First-principles data

Within r²SCAN, gallium substituting for tin (Ga_Sn) (site 1 of 2) in monoclinic Sn2GeSi11 in Cm, monoclinic (1 in 6) (remark: doubtful) is found to have a substitution energy of -0.43 eV.
Potassium substituting for lanthanum (K_La) in orthorhombic La2ScPd4Sb3 in C222, orthorhombic (1 in 6) was studied in HSE06, where its substitution energy equals 2.54 eV.
Lanthanum substituting for barium (La_Ba) in monoclinic BaYBSe4 in P21/m, monoclinic (1 in 8) was studied in HSE06, where its substitution energy equals 1.43 eV.
P substituting for S in Ag2HgGeSTe3 in Cm (1 in 4) was studied in r2SCAN+SOC (remark: doubtful: it includes the strain energy of another functional's geometry), where its substitution energy equals 1.07 eV.
In substituting for Zn in Sr3CoZnO6 in R-3c (1 in 4) was studied in AM05 (remark: doubtful: it includes the strain energy of another functional's geometry), where its substitution energy equals -0.54 eV.
Substitutional antimony (Sb_Bi) in rhombohedral Bi (1 in 32) was studied in TM (remark: doubtful: it includes the strain energy of another functional's geometry), where its substitution energy equals 0.04 eV.
Within r2SCAN+D3(BJ)-ATM, carbon substituting for nitrogen (C_N) (site 5 of 5) in monoclinic Sc3In3Ga2N8 in C2/m, monoclinic (1 in 24) is found to have a substitution energy of 3.55 eV.
Within HSE06, iodine substituting for sulfur (I_S) (next to 2 Cu and 2 Pt) in triclinic Pt2CuS4 in P-1, triclinic (1 in 24) (remark: doubtful: it includes the strain energy of another functional's geometry) is found to have a substitution energy of 1.15 eV.